Computed values

FeNiB2 (space group Pmc21, No. 26) by DFT (LDA) (remark: doubtful) -> density of states within about 0.2 eV of the Fermi level 0.221 states/eV per atom